Computed values

Sr5Ta4O15 [P-3c1] by r2SCAN => net moment 0.0 μB/atom
cubic Zr₃AlH [Pm-3m, no. 221] by r2SCAN => energy of formation -0.4 eV/atom
monoclinic Tl₂ZnS₄ [P2₁/m, no. 11] by r²SCAN+rVV10 => hole mass in the heaviest direction 6.16 mₑ, holes' distance to the next band at their edge 0.24 eV, electrons' least distance to the next band, among the states near their edge 0.67 eV, holes' least distance to the next band, among the states near their edge 0.02 eV, mean mass of the heavier carrier 1.35 mₑ, contrast between the electrons' and the holes' directions 11.1
hexagonal ordered Na₀.₅Li₀.₅O [P6₃/mmc, no. 194] by r2SCAN => energy of formation -1.4 eV/atom